DFT results

Task: estimate the r2SCAN+rVV10 with independent particles and HSE06's gap result for Tl2SrCl4 [I4/mmm] (gap: HSE06, wavelength: 589, thickness: 500).
Answer: electronic permittivity by independent particles 4.00

Task: estimate the r²SCAN result for intermetallic LiNiZn2 [#225].
Answer: resistivity at 300 K of a square wire 8 nm wide in r2SCAN 15.2 μΩ cm

Q: What does r2SCAN+rVV10 give for InTe (indium monotelluride) [#216]?
A: The formation energy is -0.1 eV per atom.
In the lab, InTe (I4/mcm) shows a formation enthalpy of -17.2 kcal/mol (298 K).

Task: estimate the r²SCAN result for BaAcAgO3 (barium actinium silver oxide) [#44].
Answer: theoretical band gap 0.6 eV

Task: estimate the GGA-PBE result for Pt2TeCl2 [#72].
Answer: formation energy -0.4 eV per atom

Q: What does r²SCAN give for B2 NiSi [Pm-3m]?
A: The density is 6.57 g/cm³, the cohesive energy is 4.90 eV/atom and the states at Fermi level is 0.212 per eV per atom.
In the lab, NiSi (B31 (MnP type), Pnma) shows a density of 5.86 g/cm³.

Q: What does a calculation of effective masses (r2SCAN on HSE06's structure, without spin-orbit coupling) give for K2LuScS4 [P-3m1]?
A: The hole mass in the lightest direction is 0.61 mₑ, the holes' distance to the next band at their edge is 0.00 eV, the electrons' least distance to the next band, among the states near their edge is 0.46 eV, the holes' least distance to the next band, among the states near their edge is 0.00 eV and the mean mass of the heavier carrier in r2SCAN is 1.02 mₑ.

Task: estimate the r²SCAN result for scheelite-type KTcO4 [I41/a].
Answer: highest zone-centre line's slope with pressure 4.02 cm⁻¹ per GPa, highest zone-centre line's Grüneisen parameter 0.11, highest Raman-active line's slope with pressure 3.57 cm⁻¹ per GPa, least Grüneisen parameter of a zone-centre line above 50 cm⁻¹ -0.19, bulk modulus under hydrostatic pressure 25 GPa and highest vibration at Γ, without the longitudinal shift 950 cm⁻¹

Q: What does r2SCAN+rVV10 give for ScPdAs [P63mc]?
A: The magnetic moment is 0.0 μB per atom.

Task: estimate the r²SCAN result for CaFeAgAs2 [P21/c].
Answer: hole mass in the lightest direction 0.27 mₑ, hole mass in the heaviest direction 2.58 mₑ, density-of-states mass of the holes 0.61 mₑ, holes' distance to the next band at their edge 0.16 eV, holes' least distance to the next band, among the states near their edge 0.00 eV and distance from the holes' edge to the other spin's 0.00 eV

Q: What does r²SCAN give for InBePO4 [#33]?
A: The electronic permittivity is 4.04.

Q: What does r2SCAN+rVV10 give for Cs2HgSe2 (cesium mercury selenide) [#55]?
A: The lowest optical vibration at Γ is 27 cm⁻¹ and the highest vibration at Γ, with the longitudinal shift is 272 cm⁻¹.

Task: estimate the GGA-PBEsol result for L12 ZrAl3 [Pm-3m].
Answer: phonon-limited resistivity at 300 K 9 μΩ cm
Measurements on ZrAl3 (I4/mmm) find a resistivity of 17 μΩ cm (293 K).

Q: What does r2SCAN+rVV10 give for Zr5RuSb2 (zirconium ruthenium antimonide) [#140]?
A: The formation energy is -0.7 eV per atom.

Q: What does r2SCAN+rVV10 give for KSnSb [R3m]?
A: The electron effective mass is 0.27 electron masses.

Task: estimate the r²SCAN result for LiScF4 [I4/mcm].
Answer: volume 10 Å³ per atom

Q: What does an independent-particle absorption spectrum (r2SCAN+D4, shifted to HSE06's gap) give for orthorhombic germanium selenide?
A: The photon energy at which absorption reaches 1 per μm is 1.91 eV, the electronic permittivity by independent particles is 11.86, the long-wave birefringence by independent particles is 0.088, the long-wave refractive index by independent particles is 3.44 and the theoretical height of the onset of absorption above the band gap is 0.53 eV.
As measured, it has a refractive index of 4.25 (at 589 nm).

Task: estimate the r²SCAN result for NiLaGe2Si [#107].
Answer: formation energy -0.6 eV per atom

Task: estimate the GGA-PBEsol result for L12 Pt3Ge.
Answer: formation energy -0.3 eV per atom

Task: estimate the r²SCAN result for RbFeZnAs2 [I-4m2].
Answer: density 4.97 g/cm³, energy above competing phases -27 meV/atom and cohesive energy 2.96 eV/atom

Q: What does r2SCAN+rVV10 give for Hf2TiSb3 (hafnium titanium antimonide) [#166]?
A: The volume is 23 Å³ per atom.

Task: estimate the HSE06+D3 result for Li6NBr3 [#148].
Answer: theoretical least direct gap 3.87 eV, density 3.02 g/cm³ and energy above competing phases 51 meV/atom

Task: estimate the r²SCAN result for NaYTiO4 (sodium yttrium titanium oxide) [#62].
Answer: formation energy -3.2 eV per atom

Q: What does r2SCAN+rVV10, averaged at 300 K give for Tl3SeI [Cmcm]?
A: The mean hole mass is 0.26 mₑ.

Q: What does r2SCAN+rVV10 give for Ba2Mg3MnSb4 (barium magnesium manganese antimonide) [#156]?
A: The density is 4.67 g/cm³, the energy above competing phases is 27 meV/atom and the cohesive energy is 3.33 eV/atom.

Q: What does GGA-PBEsol give for intermetallic RaMg [#221]?
A: The density is 4.88 g/cm³ and the states at Fermi level is 0.70 per eV per atom.

Q: What does PBEsol, at 300 K with vibrations give for NiTb2AsP [#194]?
A: The volume at 300 K with vibrations by PBEsol is 19.46 Å³ per atom.

Q: What does r²SCAN give for NaLiIn5 [P4/mmm]?
A: The share of sunlight that a flat surface absorbs is 16 %, the plasmonic quality −ε1/ε2 at 250 nm is 2.01, the reflectance at 250 nm is 71 %, the transmittance of daylight through a film 10 nm thick is 20 %, the contrast of the reflectance between polarisations at 250 nm is 4 points and the ratio of the second-greatest to the greatest of the three principal plasma energies is 0.93.

Q: What does HSE give for YAgSe2 (yttrium silver selenide) [#19]?
A: The theoretical band gap is 2.0 eV.

Task: estimate the HSE result for Rb2Cu2ZrS4 (rubidium copper zirconium sulfide) [#12].
Answer: theoretical least direct gap 0.91 eV, density 4.31 g/cm³ and energy above competing phases 20 meV/atom

Q: What does r2SCAN+rVV10 give for NbSe2I2 [#12]?
A: The formation energy is -0.6 eV per atom.

Q: What does r²SCAN give for Cd4PdS4 [P-43m]?
A: The magnetic moment is 0.0 μB per atom.